Compound; Space group; Theory; Remark; Result
C₁₈H₂₄CuN₂O₁₆S₂; P-1, No. 2; r2SCAN+rVV10; -; "number of 2p electrons per carbon atom in filled states 2.6; occupied C 2p band center relative to the valence band maximum -5.46 eV; number of 2p electrons per oxygen atom in filled states 4.8; occupied O 2p band center relative to the valence band maximum -4.44 eV; number of 3p electrons per sulfur atom in filled states 1.4; occupied S 3p band center relative to the valence band maximum -7.60 eV"
RuLaH₅; P2₁/m, No. 11; r2SCAN; -; "average QTAIM atomic volume of La 20.0 Å³; average QTAIM atomic volume of Ru 16.4 Å³; average QTAIM atomic volume of H 6.0 Å³"
Ga₄Ir₃RhCa₂; P-4m2, No. 115; r2SCAN; metallic, and in good metals electrons carry most of the heat; "B/G ratio 3.80; longitudinal wave velocity 4.28 km/s; shear wave velocity 1.89 km/s; average speed of sound 2.13 km/s; TD 242 K; minimal lattice thermal conductivity (k_min) 0.65 W m-1 K-1"
Tl₂Li₂Se₃S; C2, No. 5; r2SCAN+SOC; -; "SO split-off energy 0.31 eV; spin splitting of the valence band 5 meV; valence-band spin-splitting constant 0.31 eV Å; conduction band spin-splitting energy 0.00 meV; k-linear conduction-band spin-splitting coefficient 0.24 eV Å"
Au₆NiMg₅; Immm, No. 71; r2SCAN; -; atomic volume 16.8 Å³/atom
Al₃Hf₂Mg; P6₃/mmc, No. 194; r2SCAN; -; DOS at EF 0.50 per eV per atom
Zn₃Zr₃C; Fd-3m, No. 227; r2SCAN; -; "orbital-resolved DOS at EF for Zr 4d (eV⁻¹ per Zr atom) 1.22; orbital-resolved DOS at EF for Zn 3d (eV⁻¹ per Zn atom) 0.017; orbital-resolved DOS at EF for C 2p (eV⁻¹ per C atom) 0.066"
TlLiNaBr₃; P2₁/m, No. 11; r2SCAN+rVV10; -; "average QTAIM atomic volume of Na 9.5 Å³; average QTAIM atomic volume of Li 3.7 Å³; average QTAIM atomic volume of Tl 32.1 Å³; average QTAIM atomic volume of Br 41.0 Å³"
InB₃O₆; Ibam, No. 72; r2SCAN; -; "elastic stiffness constant C11 200 GPa; elastic stiffness constant C12 92.1 GPa; elastic stiffness constant C13 97.0 GPa; elastic stiffness constant C22 340 GPa; elastic stiffness constant C23 139 GPa; elastic stiffness constant C33 321 GPa"
In₂Pd₅Mg; I4/mmm, No. 139; r2SCAN; -; "real part of the dielectric constant at a wavelength of 633 nm -8.4; dielectric loss factor ε″ at 633 nm wavelength 12"
Ca₃Ge₂Si₂; C2/m, No. 12; r2SCAN; -; "R at λ = 450 nm 46 %; R at λ = 550 nm 39 %; R at λ = 633 nm 41 %; R at λ = 650 nm 41 %"
ScLa₃O; Pm-3m, No. 221; r2SCAN+rVV10; -; DOS at EF 0.81 per eV per atom
Zr₂InTe₄; P2/m, No. 10; r2SCAN+rVV10; -; "elastic stiffness constant C44 13.0 GPa; elastic stiffness constant C55 15.4 GPa; elastic stiffness constant C66 25.0 GPa; elastic stiffness constant C15 2.4 GPa; elastic stiffness constant C25 -1.9 GPa; elastic stiffness constant C35 1.8 GPa"
C5H3Br2N; Pnma; r2SCAN+rVV10; -; energy separation between the two highest valence bands 0.00 eV
C₁₇H₂₀ClN; P2₁, No. 4; r2SCAN+rVV10; -; "energy above the ground-state hull 172 meV per atom; E_coh 4.78 eV per atom; theoretical density 1.24 g/cm^3"
Ce₂NaRb₃Te₆; C2/m, No. 12; r2SCAN+rVV10; -; "minimum Ce–Te interatomic distance 3.09 angstrom; minimum Na–Te interatomic distance 3.25 angstrom; minimum Rb–Te interatomic distance 3.56 angstrom"
C₁₆H₁₂N₂O; P1, No. 1; r2SCAN+rVV10; -; bulk modulus B0 10 GPa
Np₂FrO₇; P2/m, No. 10; r2SCAN; -; atomic volume 18.9 Å³/atom
SrHfO3; Cmcm; r2SCAN; -; "avg. Bader charge (Sr) 1.62 e; avg. Bader charge (Hf) 2.68 e; avg. Bader charge (O) -1.44 e"
PaS2Br2; C2/m; r2SCAN+rVV10; -; magnetic polarization J 0.079 T
Zn₂₃Zr₆As; Fm-3m, No. 225; r2SCAN; -; "reflectance dip wavelength 420 nm; reflectivity at the dip 50 %"
Ca3IrCu; Pmmn; r2SCAN; -; "ħω_p 2.87 eV; √⟨v_F²⟩ 4.97 ×10⁵ m/s; ρλ 31.3 ×10⁻¹⁶ Ω m²; plasma frequency along the direction where it is lowest 2.37 eV; ωp,max 3.39 eV; ρλ product along the best axis 22.7 ×10⁻¹⁶ Ω m²"
Ce₂Te₇O₁₇Br₂; P2/c, No. 13; r2SCAN+SOC; -; "spin splitting of the valence band 0.00 meV; valence-band spin-splitting constant 0.00 eV Å; conduction band spin-splitting energy 0.00 meV; k-linear conduction-band spin-splitting coefficient 0.00 eV Å"
Sn₂Au₃Mg₈; Cmmm, No. 65; r2SCAN; -; "L* (CIELAB colour) 77; CIE a* 5; CIELAB b* -6; C* 8"